Calculated properties

CsRb3Mg2V2F12 [P63/mmc] / r2SCAN+U / total magnetic moment per atom 0.00 Bohr magnetons per atom
Rb<sub>4</sub>Y<sub>2</sub>CdHfO<sub>8</sub> [P312, No. 149] / r2SCAN+rVV10 / total magnetic moment per atom 0.00 Bohr magnetons per atom